Simulation summary

Compound, Space group, System, Theory, Remark, Surface energy per unit area [J/m²]
Ca8Mg2In, Imm2, "(010) surface, 8.8 Å film", GGA-PBEsol, -, 0.5
rhombohedral HfN₄Sc₄, "R-3m, rhombohedral", "(10-11) face, thickness t = 11.0 Å", r²SCAN, -, 2.4
MgZn2-type ScTc₂, -, "(10-10) face, thickness t = 13.5 Å", WC, doubtful: it includes the strain energy of another functional's geometry, 2.3
orthorhombic Al₃GaInP₅, "Imm2, orthorhombic", "(100) face, thickness t = 7.8 Å", DFT-LDA, doubtful: it includes the strain energy of another functional's geometry, 1.0
rhombohedral CGe₃Si₃Sn, "R3m, rhombohedral", "(11-20) face, thickness t = 5.7 Å", GGA-PBEsol, -, 1.1
tetragonal Ag₂Mg₃Rh, "P4/mmm, tetragonal", "(110) face, thickness t = 11.2 Å", PET-MAD-S 1.6 (machine-learned potential), -, 1.2
orthorhombic CdGaNO, "Pca2₁, orthorhombic", "(110) face, thickness t = 8.9 Å", GGA-PBEsol, -, 1.5
tetragonal Ir₃V₂Zn, "P4/mmm, tetragonal", "(110) face, thickness t = 7.9 Å", GGA-PBEsol, -, 2.9
tetragonal Co₂Fe₅NiPt₂, "P4mm, tetragonal", "(110) face, thickness t = 3.8 Å", HSE, doubtful: it includes the strain energy of another functional's geometry, 2.2
rhombohedral La₂Mg₃Zn₃, "R3m, rhombohedral", "(11-20) face, thickness t = 7.5 Å", r²SCAN, -, 1.0
monoclinic CoSi₂Ta₂, "C2/m, monoclinic", "(100) face, thickness t = 4.2 Å", r²SCAN, -, 2.6
KBaHgSb, F-43m, "(110) surface, 14.4 Å film", TM, doubtful: it includes the strain energy of another functional's geometry, 0.4
rhombohedral Cd₅S₄Se, "R-3m, rhombohedral", "(11-20) face, thickness t = 7.7 Å", TM, doubtful: it includes the strain energy of another functional's geometry, 0.7
hexagonal AlC₂SbZr₄, "P-6m2, hexagonal", "(11-20) face, thickness t = 6.7 Å", GGA-PBEsol, -, 2.0
TiMo8, C2/m, "(100) surface, 18.0 Å film", EAM (force field), -, 2.8
monoclinic FeSc₅, "C2/m, monoclinic", "(110) face, thickness t = 12.2 Å", MS-PBEl, doubtful: it includes the strain energy of another functional's geometry, 1.7
LiNbO3-type MgTiO3, R3c, "(11-20) surface, 7.6 Å film", vdW-DF3-opt1, doubtful: it includes the strain energy of another functional's geometry, 1.7
Ca2PbSnO6, P21/c, "(010) surface, 5.8 Å film", HSE, -, 1.0
tetragonal La₂Sb, "P4/nmm, tetragonal", "(101) face, thickness t = 16.4 Å", mBEEF, doubtful: it includes the strain energy of another functional's geometry, 0.9
tetragonal Cu₂La₂Mg, "P4/mbm, tetragonal", "(101) face, thickness t = 5.2 Å", SevenNet-0 (machine-learned potential), -, 0.8
rhombohedral Cr₃Fe, "R-3m, rhombohedral", "(0001) face, thickness t = 6.4 Å", r²SCAN, doubtful, 2.6
tetragonal AuCa₂Mg, "P4/mmm, tetragonal", "(110) face, thickness t = 7.6 Å", r²SCAN, -, 0.6
orthorhombic AlLa₂Si, "Amm2, orthorhombic", "(010) face, thickness t = 4.5 Å", r2SCAN+SOC, -, 1.1
cubic CoGaRuTa, "F-43m, cubic", "(110) face, thickness t = 6.4 Å", GGA-PBEsol, -, 2.2
trigonal Co₂Ni₇, "P-31m, trigonal", "(11-20) face, thickness t = 6.4 Å", EAM (force field), -, 2.1
Sc2Pt4AlGe, Amm2, "(010) surface, 3.5 Å film", HSE, doubtful: it includes the strain energy of another functional's geometry, 1.6
orthorhombic As₂Ga₂InSb, "Imm2, orthorhombic", "(100) face, thickness t = 8.4 Å", DFT-LDA, doubtful: it includes the strain energy of another functional's geometry, 0.6
Ti4SiBi2, I4/mcm, "(101) surface, 8.9 Å film", GGA-PBEsol, -, 1.6
rhombohedral Pd₂Sc₂Sn, "R-3m, rhombohedral", "(0001) face, thickness t = 9.8 Å", HSE, doubtful: it includes the strain energy of another functional's geometry, 1.4
orthorhombic AgPd₄, "Immm, orthorhombic", "(001) face, thickness t = 13.8 Å", HISS, doubtful: it includes the strain energy of another functional's geometry, 1.6
tetragonal AsO₈VY₂, "I-4m2, tetragonal", "(100) face, thickness t = 7.1 Å", r²SCAN, -, 0.7
tetragonal Ca₅GaZn₄, "P4/mmm, tetragonal", "(101) face, thickness t = 7.1 Å", SG4, doubtful: it includes the strain energy of another functional's geometry, 1.0